Computed values

Within r2SCAN+rVV10 with HSE06 band edges, a substitutional Mn impurity at the Hf site (Mn_Hf) in 1T-HfS2 (remark: this method missed its lab check on levels) is found to have a zero phonon line (hole capture at charge -1) of 1.05 eV, a relaxation energy (hole capture at charge -1) of 0.50 eV, a mean phonon energy (hole capture at charge -1) of 28 meV, a lower bound on the Huang Rhys factor (hole capture at charge -1) of 17.9, a classical barrier to nonradiative capture (hole capture at charge -1) of 0.15 eV and an emission width at 300 K (hole capture at charge -1) of 0.40 eV. A substitutional Se impurity at the O site (Se_O) in O3W (space group No. 14) (occupying 4e with 2 W neighbours at an average 1.97 Å) was studied in r2SCAN with HSE06 band edges (remark: a lower state may be missing), where its zero phonon line (hole capture at charge 0) equals 2.35 eV, its relaxation energy (hole capture at charge 0) equals 0.88 eV, its mean phonon energy (hole capture at charge 0) equals 60 meV, its classical barrier to nonradiative capture (hole capture at charge 0) equals 0.62 eV and its emission width at 300 K (hole capture at charge 0) equals 0.60 eV. Within r2SCAN with HSE06 band edges, a substitutional Bi impurity at the Ta site (Bi_Ta) in N5Ta3 (space group No. 63) (substitutional on Wyckoff letter c (multiplicity 4), nitrogen coordination number 6, mean neighbour distance 2.08 Å) is found to have a zero phonon line (hole capture at charge -2) of 1.25 eV, a relaxation energy (hole capture at charge -2) of 0.35 eV, a mean phonon energy (hole capture at charge -2) of 72 meV, a lower bound on the Huang Rhys factor (hole capture at charge -2) of 4.8, a classical barrier to nonradiative capture (hole capture at charge -2) of 0.59 eV and an emission width at 300 K (hole capture at charge -2) of 0.40 eV. Within r2SCAN with HSE06 band edges, a substitutional Mo impurity at the Al site (Mo_Al) in luzonite-type AlAs4Ga3 (ordered alloy) is found to have a zero phonon line (hole capture at charge 0) of 0.95 eV, a relaxation energy (hole capture at charge 0) of 0.06 eV and an emission width at 300 K (hole capture at charge 0) of 0.13 eV. The Mo interstitial (Mo_i) in MgO2Zn (space group No. 26) (ordered alloy) was studied in DFT-HSE06 (remark: a lower state may be missing; the guest may have taken a host atom's site; a charge may not be stable; this method missed its lab check on levels), where its zero phonon line (electron capture at charge +4) equals 1.94 eV and its relaxation energy (electron capture at charge +4) equals 1.65 eV. A substitutional Rh impurity at the Mo site (Rh_Mo) in rhombohedral MoS2 was studied in DD-RSH-CAM, where its zero phonon line (electron capture at charge 0) equals 0.70 eV, its relaxation energy (electron capture at charge 0) equals 0.11 eV, its mean phonon energy (electron capture at charge 0) equals 23 meV, its lower bound on the Huang Rhys factor (electron capture at charge 0) equals 4.8, its classical barrier to nonradiative capture (electron capture at charge 0) equals 0.78 eV and its emission peak if radiative (electron capture at charge 0) equals 0.59 eV. Within DFT-HSE06, a substitutional Pd impurity at the Zn site (Pd_Zn) in inverse spinel O4SnZn2 (space group No. 91) (4a site, CN = 6 (O), d_avg = 2.13 Å) is found to have a zero phonon line (hole capture at charge +1) of 1.67 eV, a relaxation energy (hole capture at charge +1) of 1.27 eV, a mean phonon energy (hole capture at charge +1) of 53 meV, a lower bound on the Huang Rhys factor (hole capture at charge +1) of 24.0 and a classical barrier to nonradiative capture (hole capture at charge +1) of 0.03 eV. A substitutional Re impurity at the Al site (Re_Al) in AlAs4In3 (space group No. 215) (ordered alloy) was studied in r2SCAN+rVV10 with HSE06 band edges, where its zero phonon line (hole capture at charge 0) equals 0.58 eV, its relaxation energy (hole capture at charge 0) equals 0.07 eV and its emission width at 300 K (hole capture at charge 0) equals 0.14 eV. Within DD-RSH-CAM, Ru on Ba's site in rhombohedral BaTiO3 (space group R3m) is found to have a zero phonon line (electron capture at charge +2) of 2.81 eV, a relaxation energy (electron capture at charge +2) of 1.12 eV, a mean phonon energy (electron capture at charge +2) of 68 meV, a classical barrier to nonradiative capture (electron capture at charge +2) of 0.63 eV, an emission peak if radiative (electron capture at charge +2) of 1.69 eV and an emission width at 300 K (electron capture at charge +2) of 0.70 eV. A substitutional Au impurity at the Y site (Au_Y) in Al3N4Y (space group No. 8) (ordered alloy) was studied in DD-RSH-CAM, where its zero phonon line (electron capture at charge 0) equals 2.20 eV, its relaxation energy (electron capture at charge 0) equals 0.63 eV, its mean phonon energy (electron capture at charge 0) equals 63 meV, its classical barrier to nonradiative capture (electron capture at charge 0) equals 0.98 eV, its emission peak if radiative (electron capture at charge 0) equals 1.57 eV and its emission width at 300 K (electron capture at charge 0) equals 0.51 eV. A substitutional Nb impurity at the Li site (Nb_Li) in ferroelectric LiO3Ta (space group No. 161) was studied in DD-RSH-CAM, where its zero phonon line (hole capture at charge +3) equals 4.41 eV, its relaxation energy (hole capture at charge +3) equals 1.31 eV, its mean phonon energy (hole capture at charge +3) equals 76 meV, its lower bound on the Huang Rhys factor (hole capture at charge +3) equals 17.4, its classical barrier to nonradiative capture (hole capture at charge +3) equals 1.83 eV and its emission peak if radiative (hole capture at charge +3) equals 3.10 eV. Within r2SCAN with HSE06 band edges, a substitutional Pb impurity at the Ca site (Pb_Ca) in fluorite CaF2 (remark: a charge may not be stable) is found to have a zero phonon line (electron capture at charge +1) of 6.77 eV, a relaxation energy (electron capture at charge +1) of 1.75 eV, a mean phonon energy (electron capture at charge +1) of 54 meV, a lower bound on the Huang Rhys factor (electron capture at charge +1) of 32.4, a classical barrier to nonradiative capture (electron capture at charge +1) of 3.60 eV and an emission width at 300 K (electron capture at charge +1) of 0.82 eV. Within DFT-HSE06, the Si interstitial (Si_i) in Al7BN8 (space group No. 8) (ordered alloy) (remark: a lower state may be missing; not converged with the cell's size; this method missed its lab check on levels) is found to have a zero phonon line (hole capture at charge +1) of 3.18 eV, a relaxation energy (hole capture at charge +1) of 0.97 eV, a mean phonon energy (hole capture at charge +1) of 101 meV, a lower bound on the Huang Rhys factor (hole capture at charge +1) of 9.5, a classical barrier to nonradiative capture (hole capture at charge +1) of 1.27 eV and an emission peak if radiative (hole capture at charge +1) of 2.22 eV. Within DFT-HSE06, a substitutional Sb impurity at the Cd site (Sb_Cd) in zinc-blende CdTe is found to have a zero phonon line (hole capture at charge 0) of 1.36 eV, a relaxation energy (hole capture at charge 0) of 0.62 eV, a mean phonon energy (hole capture at charge 0) of 8 meV, a lower bound on the Huang Rhys factor (hole capture at charge 0) of 74.1, a classical barrier to nonradiative capture (hole capture at charge 0) of 0.22 eV and an emission peak if radiative (hole capture at charge 0) of 0.74 eV. The Fe interstitial (Fe_i) in CuAu-ordered AlAs2Ga (space group No. 115) (ordered alloy) was studied in DD-RSH-CAM (remark: a lower state may be missing; a less sure level; this method missed its lab check on levels), where its zero phonon line (electron capture at charge +2) equals 1.11 eV, its relaxation energy (electron capture at charge +2) equals 0.39 eV, its emission peak if radiative (electron capture at charge +2) equals 0.71 eV and its emission width at 300 K (electron capture at charge +2) equals 0.34 eV. Ir on B's site in cubic BAs (space group F-43m) was studied in r2SCAN with HSE06 band edges, where its zero phonon line (electron capture at charge +1) equals 1.02 eV. A substitutional W impurity at the Al site (W_Al) in rhombohedral perovskite AlLaO3 was studied in r2SCAN with HSE06 band edges, where its zero phonon line (hole capture at charge +2) equals 3.01 eV, its relaxation energy (hole capture at charge +2) equals 0.92 eV, its mean phonon energy (hole capture at charge +2) equals 86 meV, its lower bound on the Huang Rhys factor (hole capture at charge +2) equals 10.8, its classical barrier to nonradiative capture (hole capture at charge +2) equals 1.18 eV and its emission width at 300 K (hole capture at charge +2) equals 0.69 eV. A substitutional Pd impurity at the Zn site (Pd_Zn) in S3SeZn4 (space group No. 215) (ordered alloy) was studied in DD-RSH-CAM, where its zero phonon line (hole capture at charge -1) equals 1.85 eV, its relaxation energy (hole capture at charge -1) equals 0.32 eV, its mean phonon energy (hole capture at charge -1) equals 30 meV, its lower bound on the Huang Rhys factor (hole capture at charge -1) equals 10.6, its classical barrier to nonradiative capture (hole capture at charge -1) equals 1.85 eV and its emission peak if radiative (hole capture at charge -1) equals 1.54 eV. Within DD-RSH-CAM, a substitutional Re impurity at the Ga site (Re_Ga) in 3C-GaP is found to have a zero phonon line (hole capture at charge -1) of 1.81 eV, a relaxation energy (hole capture at charge -1) of 0.20 eV, a mean phonon energy (hole capture at charge -1) of 30 meV, a lower bound on the Huang Rhys factor (hole capture at charge -1) of 6.7, a classical barrier to nonradiative capture (hole capture at charge -1) of 3.21 eV and an emission peak if radiative (hole capture at charge -1) of 1.61 eV. A substitutional As impurity at the Mg site (As_Mg) in CdMg3Te4 (space group No. 215) (ordered alloy) was studied in DFT-HSE06, where its zero phonon line (hole capture at charge 0) equals 1.65 eV, its relaxation energy (hole capture at charge 0) equals 0.87 eV, its mean phonon energy (hole capture at charge 0) equals 16 meV, its lower bound on the Huang Rhys factor (hole capture at charge 0) equals 53.6, its classical barrier to nonradiative capture (hole capture at charge 0) equals 0.18 eV and its emission peak if radiative (hole capture at charge 0) equals 0.78 eV. Within DD-RSH-CAM, a substitutional Fe impurity at the Pb site (Fe_Pb) in tetragonal O3PbTi (space group No. 99) (remark: this method missed its lab check on levels) is found to have a zero phonon line (electron capture at charge +1) of 2.25 eV, a relaxation energy (electron capture at charge +1) of 0.88 eV, a mean phonon energy (electron capture at charge +1) of 74 meV, a lower bound on the Huang Rhys factor (electron capture at charge +1) of 11.9, a classical barrier to nonradiative capture (electron capture at charge +1) of 0.53 eV and an emission peak if radiative (electron capture at charge +1) of 1.37 eV. A substitutional Fe impurity at the Si site (Fe_Si) in zircon (O4SiZr) was studied in r2SCAN with HSE06 band edges (remark: this method missed its lab check on levels), where its zero phonon line (electron capture at charge 0) equals 4.08 eV, its relaxation energy (electron capture at charge 0) equals 1.17 eV, its mean phonon energy (electron capture at charge 0) equals 87 meV, its lower bound on the Huang Rhys factor (electron capture at charge 0) equals 13.4, its classical barrier to nonradiative capture (electron capture at charge 0) equals 1.81 eV and its emission width at 300 K (electron capture at charge 0) equals 0.78 eV. Within r2SCAN with HSE06 band edges, a substitutional Pb impurity at the Ga site (Pb_Ga) in AlGa3P4 (space group No. 215) (ordered alloy) (remark: this method missed its lab check on levels) is found to have a zero phonon line (hole capture at charge 0) of 1.59 eV, a relaxation energy (hole capture at charge 0) of 0.19 eV, a mean phonon energy (hole capture at charge 0) of 38 meV, a lower bound on the Huang Rhys factor (hole capture at charge 0) of 4.9, a classical barrier to nonradiative capture (hole capture at charge 0) of 2.66 eV and an emission width at 300 K (hole capture at charge 0) of 0.25 eV. The Co interstitial (Co_i) in argutite (GeO2) was studied in DFT-HSE06 (remark: a lower state may be missing; this method missed its lab check on levels), where its zero phonon line (electron capture at charge +3) equals 2.33 eV, its relaxation energy (electron capture at charge +3) equals 1.33 eV, its mean phonon energy (electron capture at charge +3) equals 76 meV, its lower bound on the Huang Rhys factor (electron capture at charge +3) equals 17.4, its classical barrier to nonradiative capture (electron capture at charge +3) equals 0.19 eV and its emission peak if radiative (electron capture at charge +3) equals 1.00 eV. Within r2SCAN with HSE06 band edges, a substitutional Ir impurity at the Ga site (Ir_Ga) in Al3GaP4 (space group No. 215) (ordered alloy) is found to have a zero phonon line (electron capture at charge +1) of 1.28 eV, a relaxation energy (electron capture at charge +1) of 0.20 eV, a mean phonon energy (electron capture at charge +1) of 40 meV, a lower bound on the Huang Rhys factor (electron capture at charge +1) of 5.1, a classical barrier to nonradiative capture (electron capture at charge +1) of 1.45 eV and an emission width at 300 K (electron capture at charge +1) of 0.26 eV. A substitutional Ni impurity at the Al site (Ni_Al) in AlGaSb2 (space group No. 115) (ordered alloy) was studied in r2SCAN+rVV10 with HSE06 band edges (remark: this method missed its lab check on levels), where its zero phonon line (electron capture at charge 0) equals 0.66 eV. A substitutional W impurity at the Sr site (W_Sr) in Aurivillius-phase Bi2O9SrTa2 (space group No. 36) was studied in DD-RSH-CAM, where its zero phonon line (hole capture at charge +3) equals 2.73 eV, its relaxation energy (hole capture at charge +3) equals 1.19 eV, its mean phonon energy (hole capture at charge +3) equals 71 meV, its classical barrier to nonradiative capture (hole capture at charge +3) equals 0.50 eV, its emission peak if radiative (hole capture at charge +3) equals 1.54 eV and its emission width at 300 K (hole capture at charge +3) equals 0.73 eV.